DFT results

[HSE] Rh3CuAl4 (space group P4/mmm): lowest Γ-point phonon frequency excluding acoustic modes (imaginary reported as negative) = 93.59 cm^-1
[HSE] Cr2Co (space group Fd-3m), -0.5% biaxial strain in the (111) plane: lowest Γ-point phonon frequency excluding acoustic modes (imaginary reported as negative) = -275.4 cm^-1
[PET-OMat-S (machine-learned potential)] Zr2Ir3Cd2 (space group R-3m): lowest Γ-point phonon frequency excluding acoustic modes (imaginary reported as negative) = 64.56 cm^-1
[HSE] KGaTe2 (space group I4/mcm): lowest Γ-point phonon frequency excluding acoustic modes (imaginary reported as negative) = 59.35 cm^-1